Formula  Space group  System  Theory  Work function [eV]  lab value
Zn  Fm-3m  (211) surface  DFT-r2SCAN  4.08  Zn (P63/mmc): work function = 4.31 eV (293 K, photoelectric threshold)